Calculated properties

AM05 predicts that AgLiMnAsTe4 (space group I-4) (remark: doubtful: it includes the strain energy of another functional's geometry) has an enthalpy of mixing ΔH$_{mix}$ from the I-42m end members AgLi$_{2}$AsTe$_{4}$ and AgMn$_{2}$AsTe$_{4}$ of -43.73 meV per atom.